NiAs-type chromium monotelluride (P6₃/mmc), no spin / LDA (remark: doubtful: it includes the strain energy of another functional's geometry) / energy relative to the ferromagnetic start: -172.1 meV per Cr atom